First-principles data

With DFT (PBEsol), we obtain for orthorhombic VPtNi (Imm2, #44) (+2% uniaxial strain along [100]) a V/N of 12.7 Å³ per atom.